First-principles data

zinc-blende CdTe [#216], substitutional Os on the Cd site ($\mathrm{Os_{Cd}}$), total magnetic moment 2 μB for q = 0 and 3 μB for q = -1 / HISS + one-dimensional multiphonon theory with HSE06 coupling (remark: the spin is unsure; a lower electronic state was found; such values missed their lab check badly, and real capture can be far faster) / direct multiphonon capture cross-section at 300 K (electron capture at charge 0) 2.8e-16 cm²
hexagonal La$_{2}$O$_{3}$ [#164], substitutional Sn on the La site ($\mathrm{Sn_{La}}$), total magnetic moment 1 μB for q = -2 and 0 μB for q = -3 / DD-r2SCAN + one-dimensional multiphonon theory with HSE06 coupling (remark: one charge is never the lowest (negative U); the same atoms are lower as another defect; such values missed their lab check badly, and real capture can be far faster) / direct multiphonon capture cross-section at 300 K (electron capture at charge -2) 1.8e-17 cm²
wurtzite ZnO [#186], substitutional Na on the Zn site paired with the O vacancy ($\mathrm{Na_{Zn}}$–$\mathrm{V_{O}}$), total magnetic moment 0 μB for q = +1 and 1 μB for q = 0 / r2SCAN + one-dimensional multiphonon theory with HSE06 coupling (remark: one charge is never the lowest (negative U); one charge would lose its carrier to a band; from an extrapolated curve; such values missed their lab check badly, and real capture can be far faster) / direct multiphonon capture cross-section at 300 K (hole capture at charge 0) 6.4e-17 cm²
ordered Hf$_{0.5}$Zr$_{0.5}$O$_{2}$ [#7], substitutional C on the O site ($\mathrm{C_{O}}$), initially on an O site coordinated by 2 Hf + 2 Zr (mean bond 2.19 Å), after trapping an electron on an O site with 2 Hf + 2 Zr (mean bond 2.19 Å), magnetic moment 0 μB for q = +4 and 1 μB for q = +3, q = +3 in its metastable geometry / DD-r2SCAN + one-dimensional multiphonon theory with HSE06 coupling (remark: it has rearranged away from the named sites; from an extrapolated curve; near or past the s-wave limit, so it only shows fast capture; such values missed their lab check badly, and real capture can be far faster) / direct multiphonon capture cross-section at 300 K (electron capture at charge +4) 3.5e-13 cm²
rock-salt MgO, O self-interstitial ($\mathrm{O_{i}}$), total magnetic moment 0 μB for q = 0 and 1 μB for q = -1 / HSE06 + one-dimensional multiphonon theory (remark: one charge is never the lowest (negative U); other routes probably dominate; such values missed their lab check badly, and real capture can be far faster) / direct multiphonon capture cross-section at 300 K (hole capture at charge -1) 1.6e-19 cm² / direct multiphonon capture cross-section at 150 K (hole capture at charge -1) 1.5e-19 cm² / direct multiphonon capture cross-section at 450 K (hole capture at charge -1) 4.3e-19 cm² / direct multiphonon capture coefficient at 300 K (hole capture at charge -1) 1.2e-12 cm³/s / activation energy of the capture cross-section near 300 K (hole capture at charge -1) 0.04 eV
beta-Ga$_{2}$O$_{3}$, substitutional F on the O site paired with the Ga vacancy ($\mathrm{F_{O}}$–$\mathrm{V_{Ga}}$), Ga site: 4-fold O coordination, mean distance 1.84 Å, O site: 3-fold Ga coordination, mean distance 1.91 Å, net moment 3 μB (q = +1) and 2 μB (q = 0), metastable geometry for q = +1 / HSE06 + one-dimensional multiphonon theory (remark: the carrier changes its orbital on the way; the host also self-traps holes; from an extrapolated curve; such values missed their lab check badly, and real capture can be far faster) / direct multiphonon capture cross-section at 300 K (hole capture at charge 0) 6.9e-16 cm² / direct multiphonon capture cross-section at 150 K (hole capture at charge 0) 5.5e-16 cm² / direct multiphonon capture cross-section at 450 K (hole capture at charge 0) 8.2e-16 cm² / direct multiphonon capture coefficient at 300 K (hole capture at charge 0) 4.2e-09 cm³/s / activation energy of the capture cross-section near 300 K (hole capture at charge 0) 0.01 eV
beta-SiC, substitutional Ir on the Si site ($\mathrm{Ir_{Si}}$), total magnetic moment 0 μB for q = +1 and 1 μB for q = 0 / r2SCAN + one-dimensional multiphonon theory with HSE06 coupling (remark: near or past the s-wave limit, so it only shows fast capture; such values missed their lab check badly, and real capture can be far faster) / direct multiphonon capture cross-section at 300 K (electron capture at charge +1) 2.5e-13 cm²
wurtzite GaN, Ta in an interstitial position ($\mathrm{Ta_{i}}$), spin-polarized, total moment 1 μB at charge state +4 and 0 μB at charge state +3, not the lowest-energy structure but a metastable one at charge state +4 / r2SCAN + one-dimensional multiphonon theory with HSE06 coupling (remark: the same atoms are lower as another defect; an unsure charge correction; other routes probably dominate; the repulsion is overstated; such values missed their lab check badly, and real capture can be far faster) / direct multiphonon capture cross-section at 300 K (hole capture at charge +3) 2.1e-24 cm²